{"compound": "a-InGaZnO (In:Ga:Zn = 3:1:2)", "system": "O atom (of those within 4 Å) whose 1s level changes most at an O vacancy (charge +2)", "method": "DFT-r2SCAN", "remark": "such values missed their lab check; a learned potential made the glass; some sites aren't minima in HSE06; some sites include a lasting rearrangement of the glass", "mean magnitude of the ¹⁷O quadrupolar coupling constant C_Q over 29 sites [MHz]": 3.49, "lowest absolute value of C_Q(¹⁷O) across 29 sites [MHz]": 1.07, "29-site maximum of the magnitude of C_Q = eQV_zz/h for O-17 [MHz]": 6.18, "¹⁷O NQCC (C_Q) magnitude scatter (1σ, N = 29 sites) [MHz]": 1.23, "average of abs(C_Q) for oxygen-17 over the 6 sites where it is bound to 2 In, 1 Ga and 1 Zn [MHz]": 3.27, "average magnitude of C_Q = e²qQ/h for ¹⁷O over the 5 sites with a bonding environment of 2 In and 2 Zn [MHz]": 2.35}
{"compound": "amorphous In-Zn oxide (In:Zn = 1:1)", "system": "O atom (of those within 4 Å) whose 1s level changes most at interstitial H (charge -1)", "method": "LAK on r2SCAN geometries", "remark": "such values missed their lab check; a learned potential made the glass; some sites may ionize in a larger cell; some sites aren't minima in HSE06; some sites include a lasting rearrangement of the glass; most sites probably have a lower form", "¹⁷O NQCC magnitude abs(C_Q), averaged over the 6 sites where it is bonded to 3 In [MHz]": 4.22, "average magnitude of C_Q = e²qQ/h for ¹⁷O over the 7 sites with a bonding environment of 1 In and 3 Zn [MHz]": 2.65}
{"compound": "amorphous In-Ga-Zn oxide (In:Ga:Zn = 10:1:1)", "system": "hydroxyl's O at interstitial H (charge +1)", "method": "DFT-r2SCAN", "remark": "such values missed their lab check; a learned potential made the glass; some sites aren't minima in HSE06; some sites include a lasting rearrangement of the glass", "mean magnitude of the ¹⁷O quadrupolar coupling constant C_Q over 28 sites [MHz]": 5.48, "lowest absolute value of C_Q(¹⁷O) across 28 sites [MHz]": 3.38, "28-site maximum of the magnitude of C_Q = eQV_zz/h for O-17 [MHz]": 7.27, "¹⁷O NQCC (C_Q) magnitude scatter (1σ, N = 28 sites) [MHz]": 1.08, "¹⁷O NQCC magnitude abs(C_Q), averaged over the 6 sites where it is bonded to 2 In [MHz]": 6.27, "average magnitude of C_Q = e²qQ/h for ¹⁷O over the 7 sites with a bonding environment of 2 In and 1 Zn [MHz]": 5.40}
{"compound": "amorphous In-Ga-Zn oxide (In:Ga:Zn = 5:1:3)", "system": "O atom (of those within 4 Å) whose 1s level changes most at interstitial H (charge -1)", "method": "DFT-r2SCAN", "remark": "such values missed their lab check; a learned potential made the glass; some sites include a lasting rearrangement of the glass; most sites probably have a lower form", "mean magnitude of the ¹⁷O quadrupolar coupling constant C_Q over 24 sites [MHz]": 3.25, "lowest absolute value of C_Q(¹⁷O) across 24 sites [MHz]": 0.83, "24-site maximum of the magnitude of C_Q = eQV_zz/h for O-17 [MHz]": 5.75, "¹⁷O NQCC (C_Q) magnitude scatter (1σ, N = 24 sites) [MHz]": 1.47, "average magnitude of C_Q = e²qQ/h for ¹⁷O over the 3 sites with a bonding environment of 2 In and 1 Zn [MHz]": 4.67, "average magnitude of C_Q = e²qQ/h for ¹⁷O over the 5 sites with a bonding environment of 2 In and 2 Zn [MHz]": 2.25}
{"compound": "amorphous In-Ga mixed oxide with a molar In-to-Ga ratio of 3:1", "system": "hydroxyl's O at interstitial H (charge -1; with two electrons trapped on metals)", "method": "HSE06 on r2SCAN geometries", "remark": "such values missed their lab check; a learned potential made the glass; most sites may ionize in a larger cell; some sites aren't minima in HSE06; some sites include a lasting rearrangement of the glass; most sites are probably less stable than at charge +1", "mean magnitude of the ¹⁷O quadrupolar coupling constant C_Q over 32 sites [MHz]": 5.41, "lowest absolute value of C_Q(¹⁷O) across 32 sites [MHz]": 1.40, "32-site maximum of the magnitude of C_Q = eQV_zz/h for O-17 [MHz]": 7.36, "¹⁷O NQCC (C_Q) magnitude scatter (1σ, N = 32 sites) [MHz]": 1.29, "¹⁷O NQCC magnitude abs(C_Q), averaged over the 13 sites where it is bonded to 2 In [MHz]": 6.00, "average magnitude of C_Q = e²qQ/h for ¹⁷O over the 5 sites with a bonding environment of 2 In and 1 Ga [MHz]": 5.85}
{"compound": "amorphous In-Zn mixed oxide with a molar In-to-Zn ratio of 5:1", "system": "hydroxyl's O at interstitial H (charge -1; with two electrons trapped on metals)", "method": "LAK on r2SCAN geometries", "remark": "such values missed their lab check; a learned potential made the glass; most sites may ionize in a larger cell; some sites aren't minima in HSE06; most sites include a lasting rearrangement of the glass; most sites are probably less stable than at charge +1", "mean magnitude of the ¹⁷O quadrupolar coupling constant C_Q over 29 sites [MHz]": 5.13, "lowest absolute value of C_Q(¹⁷O) across 29 sites [MHz]": 1.79, "29-site maximum of the magnitude of C_Q = eQV_zz/h for O-17 [MHz]": 7.04, "¹⁷O NQCC (C_Q) magnitude scatter (1σ, N = 29 sites) [MHz]": 1.33, "average magnitude of C_Q = e²qQ/h for ¹⁷O over the 7 sites with a bonding environment of 2 In and 1 Zn [MHz]": 4.60, "¹⁷O NQCC magnitude abs(C_Q), averaged over the 12 sites where it is bonded to 3 In [MHz]": 5.21}
{"compound": "a-InGaZnO (In:Ga:Zn = 3:1:1)", "system": "O atom (of those within 4 Å) whose 1s level changes most at an O vacancy (charge 0)", "method": "HSE06 on r2SCAN geometries", "remark": "such values missed their lab check; a learned potential made the glass; some sites may ionize in a larger cell; some sites aren't minima in HSE06; some sites include a lasting rearrangement of the glass", "mean magnitude of the ¹⁷O quadrupolar coupling constant C_Q over 31 sites [MHz]": 3.76, "lowest absolute value of C_Q(¹⁷O) across 31 sites [MHz]": 1.17, "31-site maximum of the magnitude of C_Q = eQV_zz/h for O-17 [MHz]": 6.80, "¹⁷O NQCC (C_Q) magnitude scatter (1σ, N = 31 sites) [MHz]": 1.61, "average magnitude of C_Q = e²qQ/h for ¹⁷O over the 3 sites with a bonding environment of 2 In and 1 Ga [MHz]": 4.80, "average of abs(C_Q) for oxygen-17 over the 3 sites where it is bound to 2 In, 1 Ga and 1 Zn [MHz]": 3.36}
{"compound": "a-InGaZnO (In:Ga:Zn = 1:3:6)", "system": "hydroxyl's O at interstitial H (charge -1; with two electrons trapped on metals)", "method": "DFT-r2SCAN", "remark": "such values missed their lab check; a learned potential made the glass; some sites may ionize in a larger cell; some sites include a lasting rearrangement of the glass; most sites are probably less stable than at charge +1", "mean magnitude of the ¹⁷O quadrupolar coupling constant C_Q over 32 sites [MHz]": 5.40, "lowest absolute value of C_Q(¹⁷O) across 32 sites [MHz]": 3.55, "32-site maximum of the magnitude of C_Q = eQV_zz/h for O-17 [MHz]": 7.43, "¹⁷O NQCC (C_Q) magnitude scatter (1σ, N = 32 sites) [MHz]": 0.94, "average magnitude of C_Q = e²qQ/h for ¹⁷O over the 7 sites with a bonding environment of 1 Ga and 1 Zn [MHz]": 5.97, "average magnitude of C_Q = e²qQ/h for ¹⁷O over the 9 sites with a bonding environment of 1 Ga and 2 Zn [MHz]": 5.02}
{"compound": "amorphous InGaZnO4 with a low mass density of 5.24 g cm⁻³", "system": "hydroxyl's O at interstitial H (charge +1)", "method": "DFT-r2SCAN", "remark": "such values missed their lab check; a learned potential made the glass; some sites aren't minima in HSE06; some sites include a lasting rearrangement of the glass", "average magnitude of C_Q = e²qQ/h for ¹⁷O over the 5 sites with a bonding environment of 1 In and 1 Ga [MHz]": 6.60, "¹⁷O NQCC magnitude abs(C_Q), averaged over the 3 sites where it is bonded to 3 Zn [MHz]": 5.72}
{"compound": "amorphous Ga-Zn mixed oxide with a molar Ga-to-Zn ratio of 1:2", "system": "O atom (of those within 4 Å) whose 1s level changes most at an O vacancy holding one H (charge -1; with two electrons trapped on metals)", "method": "LAK on r2SCAN geometries", "remark": "such values missed their lab check; a learned potential made the glass; some sites may ionize in a larger cell; some sites include a lasting rearrangement of the glass; most sites are probably less stable than at charge +1", "mean magnitude of the ¹⁷O quadrupolar coupling constant C_Q over 23 sites [MHz]": 3.01, "lowest absolute value of C_Q(¹⁷O) across 23 sites [MHz]": 1.14, "23-site maximum of the magnitude of C_Q = eQV_zz/h for O-17 [MHz]": 5.32, "¹⁷O NQCC (C_Q) magnitude scatter (1σ, N = 23 sites) [MHz]": 1.22, "average magnitude of C_Q = e²qQ/h for ¹⁷O over the 7 sites with a bonding environment of 1 Ga and 2 Zn [MHz]": 4.15, "average magnitude of C_Q = e²qQ/h for ¹⁷O over the 6 sites with a bonding environment of 1 Ga and 3 Zn [MHz]": 2.54}
{"compound": "amorphous In-Ga mixed oxide with a molar In-to-Ga ratio of 1:2", "system": "O atom (of those within 4 Å) whose 1s level changes most at an O vacancy holding one H (charge +1)", "method": "DFT-r2SCAN", "remark": "such values missed their lab check; a learned potential made the glass; some sites aren't minima in HSE06; some sites include a lasting rearrangement of the glass", "average magnitude of C_Q = e²qQ/h for ¹⁷O over the 3 sites with a bonding environment of 2 In and 2 Ga [MHz]": 2.38, "average magnitude of C_Q = e²qQ/h for ¹⁷O over the 11 sites with a bonding environment of 1 In and 2 Ga [MHz]": 5.13}
{"compound": "amorphous Ga-Zn mixed oxide with a molar Ga-to-Zn ratio of 5:1", "system": "hydroxyl's O at interstitial H (charge +1)", "method": "HSE06 on r2SCAN geometries", "remark": "such values missed their lab check; a learned potential made the glass; some sites include a lasting rearrangement of the glass", "mean magnitude of the ¹⁷O quadrupolar coupling constant C_Q over 33 sites [MHz]": 6.59, "lowest absolute value of C_Q(¹⁷O) across 33 sites [MHz]": 3.57, "33-site maximum of the magnitude of C_Q = eQV_zz/h for O-17 [MHz]": 8.41, "¹⁷O NQCC (C_Q) magnitude scatter (1σ, N = 33 sites) [MHz]": 1.09, "¹⁷O NQCC magnitude abs(C_Q), averaged over the 24 sites where it is bonded to 2 Ga [MHz]": 6.76, "average magnitude of C_Q = e²qQ/h for ¹⁷O over the 3 sites with a bonding environment of 2 Ga and 1 Zn [MHz]": 6.55}
{"compound": "amorphous In-Ga-Zn oxide (In:Ga:Zn = 2:1:3)", "system": "hydroxyl's O at an O vacancy holding two H (charge +2)", "method": "HSE06 on r2SCAN geometries", "remark": "such values missed their lab check; a learned potential made the glass; some sites include a lasting rearrangement of the glass", "mean magnitude of the ¹⁷O quadrupolar coupling constant C_Q over 7 sites [MHz]": 4.99, "lowest absolute value of C_Q(¹⁷O) across 7 sites [MHz]": 3.68, "7-site maximum of the magnitude of C_Q = eQV_zz/h for O-17 [MHz]": 7.19, "¹⁷O NQCC (C_Q) magnitude scatter (1σ, N = 7 sites) [MHz]": 1.39}
{"compound": "amorphous In-Zn mixed oxide with a molar In-to-Zn ratio of 1:2", "system": "O atom (of those within 4 Å) whose 1s level changes most at an O vacancy (charge 0)", "method": "HSE06 on r2SCAN geometries", "remark": "such values missed their lab check; a learned potential made the glass; some sites may ionize in a larger cell; some sites aren't minima in HSE06; some sites include a lasting rearrangement of the glass", "mean magnitude of the ¹⁷O quadrupolar coupling constant C_Q over 26 sites [MHz]": 3.03, "lowest absolute value of C_Q(¹⁷O) across 26 sites [MHz]": 1.40, "26-site maximum of the magnitude of C_Q = eQV_zz/h for O-17 [MHz]": 5.87, "¹⁷O NQCC (C_Q) magnitude scatter (1σ, N = 26 sites) [MHz]": 1.30, "average magnitude of C_Q = e²qQ/h for ¹⁷O over the 8 sites with a bonding environment of 2 In and 2 Zn [MHz]": 2.74, "average magnitude of C_Q = e²qQ/h for ¹⁷O over the 3 sites with a bonding environment of 1 In and 2 Zn [MHz]": 4.59}
{"compound": "amorphous In-Ga-Zn oxide (In:Ga:Zn = 2:3:1)", "system": "hydroxyl's O at interstitial H (charge -1; with two electrons trapped on metals)", "method": "DFT-r2SCAN", "remark": "such values missed their lab check; a learned potential made the glass; some sites may ionize in a larger cell; some sites aren't minima in HSE06; some sites include a lasting rearrangement of the glass; most sites are probably less stable than at charge +1", "mean magnitude of the ¹⁷O quadrupolar coupling constant C_Q over 34 sites [MHz]": 5.53, "lowest absolute value of C_Q(¹⁷O) across 34 sites [MHz]": 3.54, "34-site maximum of the magnitude of C_Q = eQV_zz/h for O-17 [MHz]": 8.14, "¹⁷O NQCC (C_Q) magnitude scatter (1σ, N = 34 sites) [MHz]": 0.93, "¹⁷O NQCC magnitude abs(C_Q), averaged over the 3 sites where it is bonded to 2 Ga [MHz]": 6.20, "average magnitude of C_Q = e²qQ/h for ¹⁷O over the 6 sites with a bonding environment of 2 In and 1 Ga [MHz]": 5.41}
{"compound": "amorphous In-Ga-Zn oxide (In:Ga:Zn = 4:2:3)", "system": "O atom (of those within 4 Å) whose 1s level changes most at interstitial H (charge -1)", "method": "HSE06 on r2SCAN geometries", "remark": "such values missed their lab check; a learned potential made the glass; some sites include a lasting rearrangement of the glass; most sites probably have a lower form", "mean magnitude of the ¹⁷O quadrupolar coupling constant C_Q over 24 sites [MHz]": 3.61, "lowest absolute value of C_Q(¹⁷O) across 24 sites [MHz]": 1.36, "24-site maximum of the magnitude of C_Q = eQV_zz/h for O-17 [MHz]": 5.91, "¹⁷O NQCC (C_Q) magnitude scatter (1σ, N = 24 sites) [MHz]": 1.36}
{"compound": "amorphous In-Ga-Zn oxide (In:Ga:Zn = 1:4:1)", "system": "O atom (of those within 4 Å) whose 1s level changes most at an O vacancy (charge 0)", "method": "LAK on r2SCAN geometries", "remark": "such values missed their lab check; a learned potential made the glass; some sites may ionize in a larger cell; some sites include a lasting rearrangement of the glass", "mean magnitude of the ¹⁷O quadrupolar coupling constant C_Q over 32 sites [MHz]": 4.22, "lowest absolute value of C_Q(¹⁷O) across 32 sites [MHz]": 0.85, "32-site maximum of the magnitude of C_Q = eQV_zz/h for O-17 [MHz]": 6.75, "¹⁷O NQCC (C_Q) magnitude scatter (1σ, N = 32 sites) [MHz]": 1.35, "¹⁷O NQCC magnitude abs(C_Q), averaged over the 8 sites where it is bonded to 3 Ga [MHz]": 4.76, "average magnitude of C_Q = e²qQ/h for ¹⁷O over the 8 sites with a bonding environment of 1 In and 2 Ga [MHz]": 4.75}